DFT results

Pm-3m HoTl(111) on R-3c InF3(0001) by r²SCAN+rVV10 with HSE06 band edges (remark: this method failed a lab check: a barrier's change between two metals on one substrate; 4f levels left out) -> n-type Schottky barrier 0.0180 eV, p-type Schottky barrier 6.42 eV
Co2FeAl(110) (Fm-3m)/MoO3(100) (Pnma) junction by r²SCAN+rVV10 (remark: this method failed a lab check: work of separation) -> interface separation energy 1.10 J/m2